mBEEF predicts that the (10-10) surface of MgSc2SnO6 (space group P-3m1) (8.7 Å film) (remark: doubtful: it includes the strain energy of another functional's geometry) has a surface energy of 0.77 J m-2. LDA predicts that the (001) surface plane of B1 USb (15.2 Å thick) has a surface energy of 0.97 J m-2. vdW-DF3-opt1 predicts that the (100) surface plane of Ba4AsBr5 (space group Immm, orthorhombic) (4.9 Å thick) (remark: doubtful: it includes the strain energy of another functional's geometry) has a surface energy of 0.41 J m-2. PBEsol predicts that the (110) surface plane of Y4ScAg5 (space group P4/mmm, tetragonal) (7.4 Å thick) has a surface energy of 1.16 J m-2. HSE12+SOC predicts that the (010) surface plane of Cd2HgSe2Te (space group Imm2, orthorhombic) (11.1 Å thick) (remark: doubtful: it includes the strain energy of another functional's geometry) has a surface energy of 0.25 J m-2. PBEsol gives the (010) surface plane of Sr2Ga2Al (space group C2/m, monoclinic) (9.2 Å thick) a surface energy of 0.85 J m-2. r2SCAN predicts that the (010) surface plane of RuCo5Al6 (space group Cmmm, orthorhombic) (18.1 Å thick) has a surface energy of 2.62 J m-2. HSE06 predicts that the (11-20) surface plane of BeZn2Se2Te (space group P3m1, trigonal) (9.9 Å thick) has a surface energy of 0.37 J m-2. optPBE-vdW gives the (100) surface plane of Pd5Ag7 (space group C2/m, monoclinic) (6.4 Å thick) (remark: doubtful: it includes the strain energy of another functional's geometry) a surface energy of 1.22 J m-2. r2SCAN+D3(BJ) gives the (001) surface plane of LaZrCu (space group Cmcm, orthorhombic) (7.4 Å thick) a surface energy of 1.50 J m-2. HSE06 gives the (100) surface of LiInS2 (space group Pna21) (10.3 Å film) a surface energy of 0.53 J m-2. r2SCAN predicts that the (110) surface plane of Nb5IrRh4 (space group P4/mmm, tetragonal) (4.0 Å thick) has a surface energy of 2.56 J m-2.